First-principles data

[r2SCAN meta-GGA] wurtzite MnSe(101̄0) slab, film thickness 10.8 Å (remark: not the ground state): largest spin moment on one atom = 4.490 μB
[HSE06 hybrid DFT] AmCO₅Rb in P6₃/mmc: largest spin moment on one atom = 3.347 μB